Crystal & Space group & Case & Theory & Remark & Result \\
\hline
LiNbO3-type LiTaO$_{3}$ & - & C$_{\mathrm{O}}$ & HSE06 & further charges may be stable & ε(4+/2-) − E$_{v}$ 3.50 eV; E$_{c}$ − ε(4+/2-) 1.90 eV \\
wurtzite BeO & P6$_{3}$mc & B$_{\mathrm{Be}}$-B$_{\mathrm{Be}}$ complex & PBE0 & the host may rearrange around B_Be–B_Be(-4); B_Be–B_Be(-4) may not be converged & ε(2-/4-) − E$_{v}$ 8.22 eV \\
monoclinic CsPbAsO$_{4}$ & P2$_{1}$/m & Tl$_{\mathrm{Pb}}$ & HSE06 & - & ε(1+/1-) − E$_{v}$ 1.72 eV; E$_{c}$ − ε(1+/1-) 3.01 eV \\
Mg2BrCl3 & R-3m & O on Br's site & HSE06 & - & ε(1+/0) − E$_{v}$ 1.07 eV; E$_{c}$ − ε(1+/0) 5.45 eV; ε(0/1-) − E$_{v}$ 1.96 eV; E$_{c}$ − ε(0/1-) 4.55 eV \\
monoclinic Ta$_{2}$O$_{3}$(TeO$_{3}$)$_{2}$ & P2$_{1}$/c & Te$_{\mathrm{i}}$ & r2SCAN with HSE06 band edges & further charges may be stable & ε(0/2-) − E$_{v}$ 3.59 eV; E$_{c}$ − ε(0/2-) 1.08 eV; ε(2-/4-) − E$_{v}$ 4.01 eV; E$_{c}$ − ε(2-/4-) 0.67 eV \\
Rb4ThMo4O16 & C2/c & Nb on Mo's site, site 8f at 0.05 0.25 0.47 & r2SCAN with HSE06 band edges & further charges may be stable & ε(1+/1-) − E$_{v}$ 1.39 eV; E$_{c}$ − ε(1+/1-) 3.76 eV \\
rock-salt BaTe & - & V$_{\mathrm{Te}}$ & DD-RSH-CAM & further charges may be stable & ε(2+/1+) − E$_{v}$ 1.58 eV; E$_{c}$ − ε(2+/1+) 1.17 eV; ε(1+/0) − E$_{v}$ 2.56 eV; E$_{c}$ − ε(1+/0) 0.20 eV \\
zincospiroffite (Zn$_{2}$Te$_{3}$O$_{8}$) & - & Li$_{\mathrm{Zn}}$ & HSE06 & - & ε(1+/1-) − E$_{v}$ 1.06 eV; E$_{c}$ − ε(1+/1-) 3.69 eV \\
pyrochlore Sc2Si2O7 & Fd-3m & Sc vacancy & HSE06 & - & ε(2-/3-) − E$_{v}$ 1.02 eV; E$_{c}$ − ε(2-/3-) 4.65 eV \\
ZrTiO4 & P2/c & interstitial Zr & HSE06 & further charges may be stable & ε(4+/2+) − E$_{v}$ 3.40 eV; E$_{c}$ − ε(4+/2+) 1.34 eV; ε(2+/1+) − E$_{v}$ 3.54 eV; E$_{c}$ − ε(2+/1+) 1.21 eV; ε(1+/0) − E$_{v}$ 4.19 eV; E$_{c}$ − ε(1+/0) 0.55 eV \\
beta-MgMoO$_{4}$ & - & Nb$_{\mathrm{Mo}}$, site multiplicity 4, Wyckoff letter i, coordinates 0.27, 0, 0.91 & DD-RSH-CAM & - & ε(0/1-) − E$_{v}$ 2.93 eV; E$_{c}$ − ε(0/1-) 4.26 eV \\
monoclinic ZrO$_{2}$ & - & C$_{\mathrm{O}}$-Ge$_{\mathrm{Zr}}$ complex & HSE06 & the host may rearrange around C_O–Ge_Zr(+6); C_O–Ge_Zr(+6) may not be converged & ε(6+/4+) − E$_{v}$ 1.77 eV; E$_{c}$ − ε(6+/4+) 3.43 eV \\
tetragonal CdGeN$_{2}$ & I$\bar{4}$2d & O$_{\mathrm{N}}$ & r2SCAN with HSE06 band edges & - & ε(1+/0) − E$_{v}$ 2.01 eV; E$_{c}$ − ε(1+/0) 0.02 eV \\
Be2Te7Cl6 & Pnnm & S on Cl's site, site 8h at 0.14 0.15 0.15 & r2SCAN+rVV10 with HSE06 band edges & - & ε(1+/0) − E$_{v}$ 0.42 eV; E$_{c}$ − ε(1+/0) 1.37 eV; ε(0/1-) − E$_{v}$ 0.56 eV; E$_{c}$ − ε(0/1-) 1.23 eV \\
monoclinic Al$_{4}$SnSe$_{7}$ & Pc & Se$_{\mathrm{Al}}$, 2a site at (0, 0.06, 0) & r2SCAN+rVV10 with HSE06 band edges & - & ε(3+/2+) − E$_{v}$ 0.09 eV; E$_{c}$ − ε(3+/2+) 3.12 eV; ε(2+/1+) − E$_{v}$ 0.16 eV; E$_{c}$ − ε(2+/1+) 3.05 eV; ε(0/1-) − E$_{v}$ 1.44 eV; E$_{c}$ − ε(0/1-) 1.77 eV \\
rhombohedral CaGe(BO$_{3}$)$_{2}$ & R$\bar{3}$ & Er$_{\mathrm{Ca}}$ & r2SCAN with HSE06 band edges & 4f levels left out & ε(1+/1-) − E$_{v}$ 5.17 eV; E$_{c}$ − ε(1+/1-) 1.53 eV \\
orthorhombic ordered MgTe$_{0.75}$S$_{0.25}$ & Pmn2$_{1}$ & Li$_{\mathrm{Mg}}$, Wyckoff position 4b at (0.23, 0.68, 0.0) & r2SCAN+rVV10 with HSE06 band edges & further charges may be stable & ε(0/1-) − E$_{v}$ 0.93 eV; E$_{c}$ − ε(0/1-) 2.41 eV \\
monoclinic GeSeS & P2$_{1}$/c & V$_{\mathrm{S}}$ & HSE06 & - & ε(2+/0) − E$_{v}$ 0.39 eV; E$_{c}$ − ε(2+/0) 2.22 eV; ε(0/1-) − E$_{v}$ 2.20 eV; E$_{c}$ − ε(0/1-) 0.42 eV; ε(1-/2-) − E$_{v}$ 2.30 eV; E$_{c}$ − ε(1-/2-) 0.31 eV \\
inverse spinel Zn2SnO4 & Imma & Dy on Zn's site, site 4e at 0 0.25 0.64 & HSE06 & further charges may be stable; 4f levels left out & ε(1+/0) − E$_{v}$ 2.79 eV; E$_{c}$ − ε(1+/0) 0.03 eV \\
chalcopyrite ZnSiP2 & I-42d & interstitial P & HSE06 & - & ε(2+/1+) − E$_{v}$ 0.08 eV; E$_{c}$ − ε(2+/1+) 1.90 eV; ε(1+/0) − E$_{v}$ 0.98 eV; E$_{c}$ − ε(1+/0) 1.01 eV; ε(0/1-) − E$_{v}$ 1.31 eV; E$_{c}$ − ε(0/1-) 0.67 eV \\
trigonal Ba$_{3}$ZnNb$_{2}$O$_{9}$ & P$\bar{3}$m1 & V$_{\mathrm{Ba}}$, crystallographic site 2d, x/a = 1/3, y/b = 2/3, z/c = 0.34 & r2SCAN with HSE06 band edges & further charges may be stable & ε(4+/3+) − E$_{v}$ 0.34 eV; E$_{c}$ − ε(4+/3+) 4.01 eV; ε(3+/2-) − E$_{v}$ 0.93 eV; E$_{c}$ − ε(3+/2-) 3.43 eV \\
tetragonal CaGa$_{2}$Se$_{4}$ & I422 & Ga$_{\mathrm{Ca}}$ & HSE06 & further charges may be stable & ε(1+/1-) − E$_{v}$ 0.98 eV; E$_{c}$ − ε(1+/1-) 1.65 eV \\
Cu2MgSnSe4 & I-4 & Sn on Mg's site & r2SCAN with HSE06 band edges & further charges may be stable & ε(2+/1+) − E$_{v}$ 0.59 eV; E$_{c}$ − ε(2+/1+) 0.38 eV; ε(1+/0) − E$_{v}$ 0.86 eV; E$_{c}$ − ε(1+/0) 0.11 eV \\
orthorhombic MgZn$_{2}$O$_{3}$ & Imm2 & V$_{\mathrm{O}}$, 4d site at (0, 0.17, 0.75) & DD-RSH-CAM & further charges may be stable & ε(2+/1+) − E$_{v}$ 2.94 eV; E$_{c}$ − ε(2+/1+) 1.97 eV; ε(1+/0) − E$_{v}$ 3.19 eV; E$_{c}$ − ε(1+/0) 1.72 eV \\
orthorhombic Cs(NH$_{3}$)NH$_{2}$ & Pnma & V$_{\mathrm{N}}$, 4c lattice site at (0.49, 0.25, 0.74) in reduced coordinates & HSE06 & further charges may be stable & ε(1+/0) − E$_{v}$ 3.81 eV; E$_{c}$ − ε(1+/0) 0.12 eV \\
monoclinic Ba$_{5}$SrO$_{6}$ & C2/m & Ni$_{\mathrm{Sr}}$ & HSE06 & - & ε(1+/0) − E$_{v}$ 0.43 eV; E$_{c}$ − ε(1+/0) 3.05 eV; ε(0/1-) − E$_{v}$ 2.45 eV; E$_{c}$ − ε(0/1-) 1.03 eV \\
chalcopyrite CdSiAs$_{2}$ & I$\bar{4}$2d & P$_{\mathrm{Si}}$ & DD-RSH-CAM & further charges may be stable & ε(1+/1-) − E$_{v}$ 1.28 eV; E$_{c}$ − ε(1+/1-) 0.23 eV \\
monoclinic Cu$_{2}$CdSnSe$_{2}$S$_{2}$ & C2 & V$_{\mathrm{Sn}}$ & r2SCAN with HSE06 band edges & further charges may be stable & ε(2+/1+) − E$_{v}$ 0.29 eV; E$_{c}$ − ε(2+/1+) 0.57 eV; ε(1+/0) − E$_{v}$ 0.66 eV; E$_{c}$ − ε(1+/0) 0.20 eV; ε(0/2-) − E$_{v}$ 0.70 eV; E$_{c}$ − ε(0/2-) 0.16 eV \\
monoclinic YCuSe$_{2}$ & P2/m & Fe$_{\mathrm{Cu}}$ & r2SCAN with HSE06 band edges & - & ε(2+/1+) − E$_{v}$ 0.10 eV; E$_{c}$ − ε(2+/1+) 1.51 eV; ε(1+/0) − E$_{v}$ 0.90 eV; E$_{c}$ − ε(1+/0) 0.71 eV \\
tetragonal ordered Hg$_{0.25}$Cd$_{0.75}$Te & I$\bar{4}$2m & V$_{\mathrm{Te}}$ & HSE06 & further charges may be stable & ε(2+/0) − E$_{v}$ 0.75 eV; E$_{c}$ − ε(2+/0) 0.40 eV \\
monoclinic CsKZrS$_{3}$ & C2/c & Ba$_{\mathrm{K}}$ & r2SCAN+rVV10 with HSE06 band edges & further charges may be stable & ε(1+/0) − E$_{v}$ 2.30 eV; E$_{c}$ − ε(1+/0) 0.70 eV \\
zinc-blende ZnSe & - & Cl$_{\mathrm{Se}}$-H$_{\mathrm{i}}$ complex & r2SCAN & Cl_Se–H_i(+2) is lower with its parts further apart & ε(2+/0) − E$_{v}$ 0.55 eV \\